Calculated properties

gas-phase protonolysis TS for W(OH)Br4 + H2O → W(OH)2Br3 + HBr, doublet-state reaction; ωB97X-D3(BJ); distance between the H and Br atoms of the bond being made 1.54 Å; forming-bond H-Br Mayer BO 0.71